DFT-LDA run on GeSi5N8 [Pm], neutral Va(N) defect (site 3 of 8), supercell of 28 atoms (remark: doubtful) finished: M_tot per cell = 0.330 μB, highest spin magnetic moment among all atomic sites = 0.021 μB
DFT (PBEsol) run on InAl3P4 [P-43m], neutral In(P) defect, supercell of 32 atoms (remark: doubtful: the moment doesn't fit the electron count, so bands are partly filled on this k-mesh) finished: M_tot per cell = 1.26 μB, highest spin magnetic moment among all atomic sites = 0.116 μB
DFT (PBEsol) run on PbTiO3 [Pmm2], P substituting for O (site 1 of 3), under +0.75% of biaxial strain in the (100) plane, 1 in 18 (remark: doubtful: the moment doesn't fit the electron count, so bands are partly filled on this k-mesh) finished: M_tot per cell = 0.841 μB, highest spin magnetic moment among all atomic sites = 0.233 μB
PBE+D3 run on Si2N2O [Cmc21], neutral Si vacancy, 30-atom cell finished: M_tot per cell = 4 μB, highest spin magnetic moment among all atomic sites = 0.573 μB